Pb2ZnS3 [P-3m1] by PET-MAD-S 1.6 (machine-learned potential) -> cell volume per atom 22.8 Å^3/atom
Sr2HgP2 [No. 72] by PBE -> me* 0.75 m₀
ZrNbCN [P4/mmm] by PET-MAD-S 1.6 (machine-learned potential) -> formation energy from the elements -1.26 eV/atom
Ga2AlN3 [R3] by AM05 (remark: doubtful: it includes the strain energy of another functional's geometry) -> formation energy from the elements -0.79 eV/atom
SnCuO2, 2D form, +2.4% uniaxial strain in its plane, at right angles to a shortest lattice vector, other dimensions held by PBE (remark: doubtful) -> average DOS within approximately ±0.2 eV of the Fermi level 0.340 states/eV per atom, energy relative to the unstrained structure 3.761 meV per atom
MnFeCo2Ni4 [No. 25], +1% biaxial strain in the (010) plane by RPBE -> net spin moment 1.48 Bohr magnetons per atom
TiMoN [No. 74] by LAK -> average DOS within approximately ±0.2 eV of the Fermi level 0.558 states/eV per atom
SrFeSnBi [No. 139] by MACE-MPA-0 (machine-learned potential) -> formation energy from the elements -0.10 eV/atom
MgZnO2 [P4/mmm], -1.5% biaxial strain in the (001) plane by LDA+U -> cell volume per atom 9.1 Å^3/atom
LuPt2Si2 [I4/mmm] by PBEsol -> formation energy from the elements -1.01 eV/atom
IrCu [No. 65] by r2SCAN -> average DOS within approximately ±0.2 eV of the Fermi level 1.028 states/eV per atom, average Fermi velocity 3.952 10⁵ m/s
K2ClBr [C2/m], +2.25% shear strain between [100] and [010] by optB88-vdW -> me* 0.40 m₀